First-principles data

r2SCAN + spin-orbit coupling run on CaMg2SbAs [P3m1], holes (remark: The undoped crystal's own electrons and holes change the coefficient by 10 μV/K or more up to 10¹⁸ per cm³ at 900 K, and the second set's often at heavier doping and lower temperature too. Those values hang on the gap, and on giving electrons and holes the same relaxation time. r2SCAN usually makes a gap too narrow. HSE06 gives these bands a gap of 1.36 eV) finished: S (600 K, doping 1e+18 cm⁻³) = 534 μV K⁻¹, S (600 K, doping 1e+19 cm⁻³) = 340 μV K⁻¹, S (600 K, doping 1e+20 cm⁻³) = 167 μV K⁻¹, S (600 K, doping 1e+21 cm⁻³) = 55 μV K⁻¹
HSE06 + spin-orbit coupling run on Ba2TiS4 [Pnma], p-type conduction finished: S (600 K, doping 1e+18 cm⁻³) = 683 μV K⁻¹, S (600 K, doping 1e+19 cm⁻³) = 485 μV K⁻¹, S (600 K, doping 1e+20 cm⁻³) = 295 μV K⁻¹, S (600 K, doping 1e+21 cm⁻³) = 132 μV K⁻¹